| formula | symmetry | system | method | remark | result |
|---|---|---|---|---|---|
| gas-phase dissociative ionization e⁻ + BMe2F → BMeF + CH3⁺ + 2 e⁻ | - | - | r²SCAN-D4//ωB97X-D3(BJ) | not checked against measurements | 0 K thermochemical threshold energy 14.34 eV |
| zinc-blende GaP | F-43m | O on P's site next to Zn on Ga's site, charge 0, C3v symmetry | HSE06 at r²SCAN's lattice | - | average O–Ga bond length (3 bonds of the defect O, 64-site supercell, single k-point) 2.015 Å |
| neutral Kr atom interacting with a neutral Hg atom in vacuum | - | lowest-energy state found, separate α and β spatial orbitals | scalar-relativistic r²SCAN | - | net unpaired electron count at an internuclear distance of 1.5 Å 0.00; net unpaired electron count at an internuclear distance of 1.6 Å 0.00; net unpaired electron count at an internuclear distance of 1.8 Å 0.00; net unpaired electron count at an internuclear distance of 2 Å 0.00; net unpaired electron count at an internuclear distance of 2.2 Å 0.00; net unpaired electron count at an internuclear distance of 2.4 Å 0.00 |
| beta-carborundum | - | point defect Pd_Si, chemical potentials referenced to the elemental phases | r²SCAN with HSE06 band edges | not checked against measurements | defect formation energy E^f for a mid-gap Fermi level 5.40 eV; ground-state defect charge for EF − EV = Eg/2 1 e |
| gallium monoarsenide | F-43m, no. 216 | O substituting for As at the Ga core of a 30° Shockley partial, Burgers vector 1/6⟨112⟩, line along ⟨110⟩, glide plane (111), core structure: glide set, with its core atoms paired along the line, one defect per 16.0 Å of line | DFT (r2SCAN) | not checked against measurements | bulk defect level (+1/-1) above Ev 0.71 eV |
| theta-Al2O3 | C2/m | F on O's site next to a vacancy of O, in its lowest form at each charge | hybrid DFT (HSE06) | not checked against measurements | hydrostatic strain-induced shift in formation energy for charge state q = +1 at ΔV/V = -1.5%, with EF at the valence band maximum -16 meV; hydrostatic strain-induced shift in formation energy for charge state q = +1 at ΔV/V = +1.5%, with EF at the valence band maximum 6 meV; formation energy at -2% (001) biaxial strain relative to the unstrained crystal, charge state +1, Fermi level at the valence band maximum -104 meV; formation energy at +2% (001) biaxial strain relative to the unstrained crystal, charge state +1, Fermi level at the valence band maximum 55 meV; ΔEf (q = +1, EF = E_VBM) at -1% strain under uniaxial stress along [100] 14 meV; ΔEf (q = +1, EF = E_VBM) at +1% strain under uniaxial stress along [100] -23 meV |
| the reaction MoH(Cp)* → Mo(Cp)* + H* on Si-terminated tetragonal MoSi2(112) | - | - | harmonic transition-state theory on r²SCAN+rVV10//rev-vdW-DF2 | the same calculation in rev-vdW-DF2 missed its lab check on barriers | log₁₀ of the forward rate constant kf (s⁻¹) at 200 °C 12.5; log₁₀ of the forward rate constant kf (s⁻¹) at 300 °C 12.6; log₁₀ of the forward rate constant kf (s⁻¹) at 400 °C 12.7; log10 of the reverse rate constant in s⁻¹ at 300 °C, per site at unit coverages 4.7 |
| the gas-phase dissociative ionization e⁻ + GeH3(NMe2) → GeH3 + NMe2⁺ + 2 e⁻ | - | - | r²SCAN-D4//ωB97X-D3(BJ) | not checked against measurements; a ground state's spin is unsure; the ion is taken intact, though it has a lower isomer | 0 K thermochemical threshold energy 11.33 eV |
| bare TiN(100) | - | ordered monolayer of the carboxylic acid C13H26O2 (R-COOH → RCOO* + ½ H2, R = dodecyl), 3.2 molecules per nm², 2 per cell | r²SCAN+rVV10 on rev-vdW-DF2 geometries | this kind of calculation missed its lab check; such changes were mostly too negative | work function shift ΔΦ on coating 0.31 eV |
| tantalum(IV) carbide | Fm-3m, no. 225 | N at a vacancy trap on the Ta sublattice, N coordination: 5 Ta, host C off-site | DFT (r2SCAN) | rough, from a coarse k-mesh | defect relaxation volume -3.9 Å^3 |
| amorphous-phase HfSiO4 | - | reaction Si-O + H2 → Si-H + H-O of one molecule with one Si-O bond, at one 1.65 Å bond picked as typical, with the attacked Si bonded to 4 O, and the leaving O to 1 Si and 2 Hf at angles of 95° and 127° to the bond, at the transition state | r²SCAN+rVV10 | a learned potential made the glass; other bonds change too; a higher saddle may lie on the way | Bader charge on Si at the site of attack 3.18 e; Bader charge of the leaving oxygen -1.30 e; Bader charge of the molecule's attacking hydrogen -0.38 e; atoms-in-molecules (AIM) net charge of the transferred hydrogen 0.28 e |
| amorphous InGaZnO4 | - | 12 O atoms (those within 4 Å of the defect) at interstitial H (charge -1; as H on metal; nearest metals Ga at 1.8 Å, In at 2.0 Å, Zn at 2.3 Å, Ga at 2.9 Å and In at 3.2 Å) | DFT (r2SCAN) | not checked against measurements; a learned potential made the glass; usually not the lowest form at this charge; includes a lasting rearrangement of the glass; without the cell's charged background, about 0.2 eV higher per unit of positive charge | average defect-induced change in the initial-state O 1s binding energy of the same atoms -0.19 eV |